{"formula": "h-BN", "case": "complex of O at the N position and a vacant B site, at the measured lattice, charge -1, spin 1/2, about C2v symmetry, nucleus: N with 3 B at 1.43 to 1.47 Å, 2.47 Å from the atom with the most spin, mean of 2 alike", "xc": "r2SCAN on HSE06 geometries", "¹⁴N NQCC [MHz]": -0.08, "∫(ρ↑ − ρ↓) dV over the atom's Voronoi cell [electrons]": 0.021}
{"formula": "theta-Al2O3", "sg": "C2/m", "case": "complex of N at the O position and a vacant Al site, charge +1, spin 1/2, on the Al site with 4 O at a mean 1.77 Å and the O site with 3 Al at a mean 1.83 Å, about C1 symmetry, nucleus: N with 1 O at 1.20 Å, part of the defect and with the most spin", "xc": "r2SCAN on HSE06 geometries", "¹⁴N NQCC [MHz]": 6.24, "∫(ρ↑ − ρ↓) dV over the atom's Voronoi cell [electrons]": 0.717}
{"formula": "AlN", "case": "complex of Li at the Al position and Sc at the Al position, charge 0, spin 1, about Cs symmetry, nucleus: N with 2 Al at 1.83 Å, 1 Li at 1.96 Å and 1 Sc at 2.02 Å, 3.17 Å from the atom with the most spin", "xc": "r2SCAN on HSE06 geometries", "¹⁴N NQCC [MHz]": -1.49, "∫(ρ↑ − ρ↓) dV over the atom's Voronoi cell [electrons]": 0.219}
{"formula": "GaN", "case": "complex of Fe at the Ga position and Ge at the Ga position, charge 0, spin 2, about C1 symmetry, nucleus: N with 1 Ge at 1.83 Å, 2 Ga at 1.95 Å and 1 Fe at 2.10 Å, 2.1 Å from the atom with the most spin", "xc": "r2SCAN on HSE06 geometries", "¹⁴N NQCC [MHz]": -1.71, "∫(ρ↑ − ρ↓) dV over the atom's Voronoi cell [electrons]": 0.061}